Simulation summary

| Crystal | System | Theory | Remark | ⁷¹Ga QCC (C_Q) [MHz] | EFG tensor asymmetry |
|---|---|---|---|---|---|
| a-In–Ga–Zn–O with cation ratio In:Ga:Zn = 3:2:1 | Ga atom (bonded to 4 O at 1.82 to 1.86 Å), non-defective cell, melt-quench realization 4 | r2SCAN | such values missed their lab check; a learned potential made the glass | -16.1 | 0.69 |